Calculated properties

- Al4TeSeS2 (space group No. 156), P3m1 ordered phase, 25% dissimilar pairs: HSE06@PBE calculated E_g 0.99 eV
- cubic BaTiO3 (space group Pm-3m), +2.4% shear strain between [001] and [110]: PBE calculated E_g 1.69 eV; vs experimental value: unstrained BaTiO3 (Pm-3m): band gap = 3.41 eV (thermal gap from high-temperature equilibrium conductivity (above 600 C), conductivity minimum vs PO2)
- NaSbF4 (space group R-3m): HSE06@PBE calculated E_g 5.00 eV
- In6PAs5 (space group No. 8): HSE06 calculated E_g 0.50 eV